DFT results

Crystal, Symmetry, Case, Functional, ρ0 × λ (∥ c) [10⁻¹⁶ Ω m²]
La₃S₂Se, #164, lattice parameters set to Y₃SeS₂ values, PBEsol, 11.95